crystal  case  method  remark  metastable transition level above valence band (+1/0) [eV]  metastable transition level below conduction band (+1/0) [eV]
monoclinic HfO₂  Ba–Nb complex (Ba(Hf)–Nb(Hf))  HSE06 hybrid DFT  the host may rearrange around Ba_Hf–Nb_Hf(+1)  1.44  4.25